Computed values

V_O–H complex near the Si(001)/SiO2 interface, 1.1 Å deep in a-SiO2, measured from interface 1
functional: DFT (r2SCAN)
remark: one site in one model; not checked against measurements
dissociation energy for release of a free H atom, defect charge q = +1 in both initial and final states: 4.16 eV
dissociation energy for release of a free H atom, defect charge q = 0 in both initial and final states: 1.04 eV
E_b vs. free H atom (E_F = E_V of Si, positive if bound): 2.12 eV
BE relative to gas-phase atomic H (E_F = (E_C + E_V)/2 of Si, positive = favorable binding): 1.74 eV
E_b vs. free H atom (E_F = E_C of Si, positive if bound): 1.36 eV